At the r2SCAN+D3(BJ) level, WSSe (space group P-6m2) (P-6m2 order with 0% unlike pairs) shows a density of 8.500 g/cm³ and a mean distance to the nearest neighbour of 2.469 Å.

At the DFT-r2SCAN level, Ca4CoSe5 (space group R-3m, no. 166) shows a density of 4.197 g/cm³, a mean distance to the nearest neighbour of 2.876 Å, a lattice constant a of 4.111 Å, a lattice constant c of 49.81 Å and a mean distance from the Co site to its 6 nearest neighbours of 2.716 Å.

According to DFT-PBEsol, FeLi2O4 (space group Cmcm, no. 63) (remark: not the ground state) has a density of 3.022 g/cm³, a mean distance to the nearest neighbour of 1.753 Å, a lattice constant a of 5.582 Å, a lattice constant b of 8.443 Å, a lattice constant c of 6.236 Å and a mean distance from the Li site to its first shell of neighbours of 2.075 Å.

According to DFT-r2SCAN, Mo3Nb (space group P2_1/m, no. 11) has a density of 9.538 g/cm³, a mean distance to the nearest neighbour of 2.636 Å, a lattice constant a of 5.280 Å, a lattice constant b of 2.645 Å, a lattice constant c of 9.495 Å and a β of the conventional cell of 90.37 °.

According to DFT-PBEsol, CoSi7V6 (space group P4/mmm, no. 123) has a density of 5.479 g/cm³, a mean distance to the nearest neighbour of 2.551 Å, a lattice constant a of 2.594 Å, a lattice constant c of 25.27 Å and a mean distance from the V site to its 8 nearest neighbours of 2.599 Å.

According to DFT-r2SCAN, AgTa (space group P4/nmm, no. 129) has a density of 13.57 g/cm³, a mean distance to the nearest neighbour of 2.792 Å, a lattice constant a of 3.400 Å, a lattice constant c of 6.114 Å and a mean distance from the Ag site to its 14 nearest neighbours of 3.039 Å.

At the DFT-PBEsol level, Co4IrTi (space group F-43m, no. 216) (+1.2% uniaxial strain parallel to [001]) shows a density of 11.19 g/cm³, a mean distance to the nearest neighbour of 2.439 Å, a shortest distance from Ti to its first shell of neighbours of 2.710 Å, a longest distance from Ti to its first shell of neighbours of 2.841 Å and a mean transverse strain of -0.384 %.

At the DFT-HSE06 level, HgPb4Te5 (space group C2/m, no. 12) shows a density of 8.295 g/cm³, a mean distance to the nearest neighbour of 3.140 Å, a lattice constant a of 15.08 Å, a lattice constant b of 4.526 Å, a lattice constant c of 11.08 Å and a β of the conventional cell of 118.0 °.

At the DFT-r2SCAN level, GeSi4C5 (space group P3m1) shows a density of 3.823 g/cm³, a mean distance to the nearest neighbour of 1.893 Å, a lattice constant a of 3.108 Å, a lattice constant c of 12.72 Å and a mean distance from the Ge site to its 4 nearest neighbours of 1.943 Å.

At the DFT-PBEsol level, Mn3Ni7PdPt (space group Pmmm, no. 47) shows a density of 10.40 g/cm³, a mean distance to the nearest neighbour of 2.489 Å, a lattice constant a of 3.644 Å, a lattice constant b of 3.661 Å, a lattice constant c of 10.49 Å and a mean distance from the Mn site to its 12 nearest neighbours of 2.548 Å.

According to DFT-r2SCAN, W3Ir (space group Pm-3n) has a density of 19.78 g/cm³, a mean distance to the nearest neighbour of 2.573 Å, a lattice constant a of 4.998 Å and a mean distance from the W site to its 14 nearest neighbours of 2.904 Å.

At the DFT-PBEsol level, IrNTi3 (space group Pm-3m, no. 221) shows a density of 8.805 g/cm³, a mean distance to the nearest neighbour of 2.188 Å, a lattice constant a of 4.041 Å and a mean distance from the Ti site to its 2 nearest neighbours of 2.020 Å.